DFT results

Formula	Symmetry	Method	Result
Co4Ga	No. 166	r2SCAN meta-GGA	ρ 8.91 g/cm3; decomposition energy (negative if stable) 10 meV/atom; crystal binding energy relative to isolated atoms 4.41 eV/atom; N(EF) 0.70 per eV per atom
O5RuSr3	No. 15	r2SCAN meta-GGA	ρ 5.57 g/cm3; decomposition energy (negative if stable) 41 meV/atom; crystal binding energy relative to isolated atoms 5.33 eV/atom